Computed values

- amorphous In-Zn oxide (In:Zn = 1:1), In atom (bonded to 5 O; to 6 O without the defect; 2.31 Å from the defect) at an O vacancy (charge 0; the missing O was bonded to 3 In; nearest metals In at 2.0 Å, In at 2.3 Å, In at 2.6 Å, Zn at 3.2 Å and Zn at 3.3 Å): LAK on r2SCAN geometries (remark: such values missed their lab check, which had only other elements; a learned potential made the glass; it may ionize in a larger cell) QCC C_Q for In-115 226 MHz
- amorphous In-Ga mixed oxide with a molar In-to-Ga ratio of 1:2, In atom (bonded to 6 O; to 5 O without the defect; 3.36 Å from the defect) at interstitial H (charge -1; as H on metal; nearest metals Ga at 1.5 Å, Ga at 2.8 Å, Ga at 3.0 Å, Ga at 3.3 Å and In at 3.4 Å): HSE06 on r2SCAN geometries (remark: such values missed their lab check, which had only other elements; a learned potential made the glass; usually not the lowest form at this charge) QCC C_Q for In-115 -191 MHz